Computed values

P4/nmm BiOF(001) on Immm LiC(011)
functional: r2SCAN+rVV10 with HSE06 band edges
valence offset (film less substrate): -1.28 eV
conduction offset (film less substrate): -1.72 eV

Sr3P4(100)/PtP2(100), lattice match 2
functional: r2SCAN+rVV10 with HSE06 band edges
valence offset (film less substrate): 0.213 eV
conduction offset (film less substrate): -0.0434 eV

GaAs(110)/cubic HfO2(110)
functional: r2SCAN+rVV10 with HSE06 band edges
valence offset (film less substrate): 3.17 eV
conduction offset (film less substrate): -0.960 eV
lab value: the interface of GaAs with HfO2: valence band offset 2.59 eV (GaAs's edge is the higher, film, HR-XPS core-level); the interface of HfO2 with GaAs: conduction band offset 1.9 eV (in size)

cubic C(100)/MgTe2(100)
functional: r2SCAN+rVV10 with HSE06 band edges
valence offset (film less substrate): -0.857 eV
conduction offset (film less substrate): 2.71 eV